First-principles data

Al2S3 [I4_1/amd], N_S, site multiplicity 16, Wyckoff letter h, frac. coords 0 0.01 0.75 by r2SCAN with HSE06 band edges (remark: further charges may be stable) → acceptor ionization energy (0/−) 0.74 eV, (0/−) acceptor level below the conduction band 1.85 eV
bixbyite In2O3, (V_In–Si_In) defect complex by DFT (r2SCAN) → metastable acceptor ionization energy (0/−) 1.43 eV, metastable (−/2−) double acceptor level above the valence band 0.91 eV
MgGa2SiN4 [I-42m], N vacancy, in the growth that favours it most by r2SCAN with HSE06 band edges → E_f(q = +3, E_F = E_VBM) -1.14 eV, E_f(q = +2, E_F = E_VBM) -0.55 eV, E_f(q = +1, E_F = E_VBM) 0.22 eV, E_f(q = 0, E_F = E_VBM) 3.47 eV, E_f(q = -1, E_F = E_VBM) 7.27 eV, E_f(q = -2, E_F = E_VBM) 11.89 eV
BaCa5Te6 [C2/m], Mn_Ca, 2d position, fractional coordinates 0, 0.5, 0.5 by r2SCAN+rVV10 with HSE06 band edges → (+/0) donor level above the valence band 0.07 eV, donor ionization energy (+/0) 2.19 eV
(001) Mg7NiO8 surface [P4/mmm], Mg2O2 termination above Mg2O2 and Mg2O2, from the bulk band edges by r2SCAN+U → electron affinity χ 0.96 eV
(010) LaMgO6SrTa surface [Pc], O termination above O and La by DFT (r2SCAN) → outward displacement of the outermost O atoms relative to the slab centre -0.31 Å
GaPSiSr2 [P2_1/m], C_P, in the growth limit that most favours this defect by r2SCAN+rVV10 with HSE06 band edges → E_f(q = 0, E_F = E_VBM) 2.04 eV, E_f(q = -1, E_F = E_VBM) 2.32 eV
Y4Si2O7S3 [I41/amd], Y vacancy, site 16h at 0 0.01 0.34 by r2SCAN with HSE06 band edges (remark: further charges may be stable) → zero-phonon energy for electron capture at a centre of charge -2 2.39 eV, d_FC (electron capture, initial charge state -2) 0.81 eV, average phonon energy ⟨ħω⟩ for electron trapping at a defect of charge -2 57 meV, lower bound on the HR factor for electron capture at charge -2 14.3, classical electron capture barrier for charge state -2 0.76 eV, vertical emission energy for radiative electron capture by the -2 state 1.58 eV
C11H11NO5Zn [P21] by r2SCAN+rVV10 → layer thickness z_max − z_min from atomic coordinates 9.33 Å, repeat distance per layer in the bulk 7.98 Å, shortest interatomic distance between layers 1.64 Å
N2OSi2 [Cmc2_1], Cr_i by hybrid DFT (HSE06) (remark: further charges may be stable) → zero-phonon energy for electron capture at a centre of charge +2 4.47 eV, d_FC (electron capture, initial charge state +2) 1.48 eV, average phonon energy ⟨ħω⟩ for electron trapping at a defect of charge +2 64 meV, lower bound on the HR factor for electron capture at charge +2 23.2, classical electron capture barrier for charge state +2 1.52 eV, vertical emission energy for radiative electron capture by the +2 state 3.00 eV
(010) Ba2F4O3W surface [Cc], BaO termination above F by DFT (r2SCAN) → theoretical band gap energy at the crystal face 3.88 eV
Ga2S4Zn [P-42m], H_i by DD-RSH-CAM → (+/−) transition level above the valence band 2.91 eV, (+/−) transition level below the conduction band 0.84 eV
(10-11) Co3Ru surface [P-6m2], Co termination above Co and Co and, on the other side, Ru termination above Co by DFT (r2SCAN) → mean E_surf 2.41 J m⁻², average of the principal surface stresses (mean of both faces, tension positive) 1.9 N/m
AlICl6 [P21] by r2SCAN+rVV10 → Al–Cl nearest-neighbor distance 2.11 Å, I–Cl nearest-neighbor distance 2.34 Å
GaPtSr2 [R3m] by r2SCAN+rVV10 → area-normalized exfoliation energy 40.2 meV Å⁻², exfoliation energy 167 meV/atom, Fermi-level DOS of the isolated layer 1.00 per eV per atom, work function of the layer 2.83 eV, layer thickness z_max − z_min from atomic coordinates 3.85 Å
CuAu-ordered InGaP2 [P-4m2], interstitial Ga by r2SCAN with HSE06 band edges (remark: further charges may be stable) → (3+/2+) triple donor level above the valence band 0.31 eV, (3+/2+) triple donor level below the conduction band 1.44 eV, (2+/+) double donor level above the valence band 0.57 eV, (2+/+) double donor level below the conduction band 1.18 eV, (+/0) donor level above the valence band 1.74 eV, donor ionization energy (+/0) 0.01 eV